First-principles data

Formula & Symmetry & System & Functional & Remark & Result \\
\hline
GaN & - & calcium–aluminum defect pair (CaGa–AlGa), charge +1, spin 1, about C1 symmetry, nucleus: Ga with 4 N at 1.92 to 1.96 Å, 4.05 Å from the atom with the most spin & r2SCAN on HSE06 geometries & - & quadrupole coupling eQVzz/h of ⁶⁹Ga 15.9 MHz; net spin on the atom (in its Voronoi cell) -0.007 electrons \\
AlN & - & yttrium–gallium defect pair (YAl–GaAl), charge +1, spin 1/2, about C1 symmetry, nucleus: Ga with 4 N at 1.90 to 1.97 Å, part of the defect, 1.97 Å from the atom with the most spin & HSE06 hybrid DFT & - & quadrupole coupling eQVzz/h of ⁶⁹Ga 27.1 MHz; field-gradient asymmetry η 0.37; net spin on the atom (in its Voronoi cell) -0.008 electrons; net s spin on the atom (in its PAW sphere) -0.005 electrons; net p spin on the atom (in its PAW sphere) -0.009 electrons; net d spin on the atom (in its PAW sphere) 0.007 electrons \\
HfZrO4 & Pc & Ga on Hf's site next to interstitial H, polar orthorhombic phase, Hf and Zr in alternate (001) planes, charge +1, spin 1/2, about C1 symmetry, nucleus: Ga with 5 O at 1.92 to 2.01 Å and 1 H at 2.15 Å, part of the defect, 2.5 Å from the atom with the most spin & r2SCAN on HSE06 geometries & a lower, rearranged state exists & quadrupole coupling eQVzz/h of ⁶⁹Ga 16.3 MHz; net spin on the atom (in its Voronoi cell) -0.001 electrons \\
β-Ga2O3 & C2/m & Au on Ga's site, charge -1, spin 1/2, on the Ga site with 6 O at a mean 2.00 Å, about C1 symmetry, nucleus: Ga with 6 O at 1.94 to 2.10 Å, 3.16 Å from the atom with the most spin & HSE06 hybrid DFT & - & quadrupole coupling eQVzz/h of ⁶⁹Ga 14.0 MHz; field-gradient asymmetry η 0.31; net spin on the atom (in its Voronoi cell) -0.001 electrons; net s spin on the atom (in its PAW sphere) -0.001 electrons; net p spin on the atom (in its PAW sphere) -0.001 electrons \\
rutile SnO2 & No. 136 & gallium–gallium defect pair (GaSn–GaSn), charge -1, spin 1/2, about Cs symmetry, nucleus: Ga with 6 O at 1.92 to 2.17 Å, part of the defect, 2.17 Å from the atom with the most spin & DD-PBE0 on HSE06 geometries & - & quadrupole coupling eQVzz/h of ⁶⁹Ga -10.7 MHz; net spin on the atom (in its Voronoi cell) -0.006 electrons \\
alpha-quartz SiO2 & No. 154 & tin–gallium defect pair (SnSi–GaSi), charge 0, spin 1/2, about C1 symmetry, nucleus: Ga with 4 O at 1.75 to 1.98 Å, part of the defect, 1.98 Å from the atom with the most spin & r2SCAN on HSE06 geometries & - & quadrupole coupling eQVzz/h of ⁶⁹Ga 60.8 MHz; net spin on the atom (in its Voronoi cell) -0.011 electrons \\